DFT results

W2C in P-31m, dilute Sc solute; r²SCAN; heat of solution of Sc -1.62 eV; heat of solution of Sc at saturation -0.38 eV; change of volume by one atom of Sc 2.8 Å³